Computed values

Within rev-vdW-DF2, the reaction Ru(EtCp)(dmpd)* → Ru(dmpd)* + (EtCp)* on Ru(0001) precovered with 7.5 NH per nm² (1.59 nm² cell, dmpd: 2,4-dimethylpentadienyl) (remark: this method missed its lab check on clean surfaces' barriers; the layer has a lower arrangement that the search missed; DFT didn't follow the whole path) is found to have a forward activation barrier from the adsorbed reactant of 1.73 eV and an ETS relative to the gas-phase reactant of 0.90 eV.
Within r2SCAN, Zn_Ga-C_O in monoclinic gallium sesquioxide (charge-state-specific ground-state geometry) (remark: not checked against measurements) is found to have a (3+/0) level relative to the valence band maximum of 1.93 eV, a shift per unit pressure of the (+3/0) defect level measured from the valence band edge, ET − EV of 0 meV/GPa and a pressure coefficient of the depth of the (+3/0) charge transition level below the conduction band edge of 45 meV/GPa.
Within HSE06, Zr_Al-Mg_Al in aluminium nitride (charge -1, spin 1/2, about Cs symmetry, nucleus: Al with 4 N at 1.87 to 1.88 Å, 2.96 Å from the atom with the most spin, mean of 2 alike) (remark: the isotropic part lacks core polarization) is found to have a smallest-magnitude principal value of the ²⁷Al hyperfine tensor of 15.0 MHz, an intermediate-magnitude principal component of A(²⁷Al) of 15.9 MHz and a largest-magnitude principal component of A(²⁷Al) of 16.9 MHz.
P_i diffusion in titanium disilicide (Fddd, #70) (in its equilibrium configuration P kicks out a host Si and occupies its site, along the fastest diffusion direction [100], axes chosen with a shortest and c longest) was studied in RPBE + harmonic transition-state theory on rescaled r2SCAN geometries and vibrations (remark: not checked against measurements; the lowest interstitial has a host atom off its site, which may take a high barrier to reach; in the undisturbed crystal it would dissolve less, bind to vacancies more strongly and perhaps move faster; one saddle of the network is mostly a move of host atoms, with an assumed prefactor; an unconverged hop may be higher; most of the impurity would be trapped at vacancies, so a measured diffusivity would be lower), where its base-10 logarithm of the diffusivity D (m²/s) at 100 °C equals -12.8, its base-10 logarithm of the diffusivity D (m²/s) at 400 °C equals -10.8, its base-10 logarithm of the diffusivity D (m²/s) at 800 °C equals -10.0 and its Arrhenius activation energy Ea of diffusion at 400 °C equals 0.30 eV.
Within ωB97M-V//ωB97X-D3(BJ), the homogeneous gas reaction RhH(CO)4 + F → Rh(CO)4 + HF (abstraction by F) (remark: this method missed its lab check on activation energies) is found to have a doublet TS enthalpy relative to isolated reactants (T = 298 K) of -118.2 kJ/mol.
thermal ALD of RuAl on Al-terminated RuAl(100) from Ru(acac)2(CO)2, then Al(CH3)3 (doses: 10 Pa for 2 s then 100 Pa for 10 s, with 5 s purges, acac: acetylacetonate) was studied in a mean-field microkinetic model on RPBE//rev-vdW-DF2 (worse than guessing on published processes) (remark: this model missed its lab check; the precursor already loosens a ligand as it lands; the model has no sink for the precursor's carbon, so any that stays limits growth; saturation is unsure, as dense layers rebuild the surface; no growth of RuAl, with solid Al2O3 favoured; that may be false, as this functional puts deposition too far uphill), where its net number of Al atoms deposited per unit area per cycle at 300 °C equals 0.059 atoms/nm².
Within HSE06, the point defect Sr_Zn in ZnMgSe2 (P-4m2, #115) (ordered alloy) is found to have a single stable charge state of the dopant of 0.00 e.
The reaction CCTBA → CO* + C11H10Co2O5* (dissociative adsorption) on bare monoclinic HfO2(-111) (1.31 nm² cell) was studied in r2SCAN+rVV10 (remark: a more strongly bound state lies off this path), where its ΔE_ZPE of the intrinsic activation barrier (adsorbed state → TS) equals -0.11 eV and its zero-point energy correction to the adsorption energy before reaction equals 0.01 eV.
Within r2SCAN, an In atom (bonded to 5 O at 2.07 to 2.24 Å) in In2O3 in the amorphous state (melt-quench model no. 5, without defects) (remark: such values missed their lab check, which had only other elements; a learned potential made the glass) is found to have a ¹¹⁵In C_Q of -222 MHz and a quadrupolar asymmetry parameter ηQ of 0.43.
A P atom (bonded to O and 3 Cl) of intact adsorbed POCl3 on bare Cu(111) (coverage 1.14 per nm²) was studied in RPBE ΔSCF on r2SCAN+rVV10 geometries (remark: not checked against measurements; at best metastable, as a reacted form is lower), where its ΔBE(P 2p3/2) vs. P bonded to O and 3 Cl in POCl3(g) (adsorbate-free surface work function added) equals -2.68 eV.
A Zn atom (bonded to 4 O; 3.07 Å from the defect) at an O vacancy (charge +2; the missing O was bonded to 1 Ga and 2 Zn; nearest metals Zn at 1.7 Å, Ga at 2.6 Å, Zn at 3.1 Å, Zn at 3.2 Å and Ga at 3.3 Å) in amorphous Ga-Zn oxide (Ga:Zn = 1:2) was studied in LAK on r2SCAN geometries (remark: such values missed their lab check; a learned potential made the glass), where its ⁶⁷Zn quadrupole coupling C_Q (eQV_zz/h) equals 18.5 MHz.
Within PW6B95-D3(BJ)//ωB97X-D3(BJ), the gas-phase oxygen transfer Mo(EtCp)2 + N2O → MoO(EtCp)2 + N2 (remark: the same calculation in ωB97M-V missed its lab check on transition metals' reaction enthalpies) is found to have a heat of reaction ΔH at 298 K of -344.3 kJ/mol.